formula  symmetry  case  functional  result
3R-YCuO2  -  Ti_Y, on 1 of 7 sublattice sites  MVS  total magnetic moment per cell 1.001 Bohr magnetons; maximum local spin moment 0.823 Bohr magnetons
MgZr4Cu  P4/mmm  -  r2SCAN-L  mean density of states in a window of roughly ±0.4 eV centred on E_F 0.849 states/eV per atom